Calculations on Ag on C's site in 3C-SiC in F-43m (charge +3, no free-carrier scattering, 1e20 defects/cm³, 300 K, relaxation-time approximation) with HSE06 (partly with r2SCAN force constants) + T-matrix and Boltzmann transport (remark: the same calculation in r2SCAN missed its lab check on dopants that give free carriers; the defect's scattering is probably a little low; from a small supercell, whose images affect the defect strongly) yield a frequency at which the cumulative κ<sub>L</sub> reaches 50% of its total of 5.3 THz and a Λ<sub>ph</sub> at 50% cumulative κ<sub>ph</sub> of 200 nm.